Computed values

When KSn2 (space group P63/mmc) is calculated with r2SCAN, the ΔE_hull is 57 meV per atom.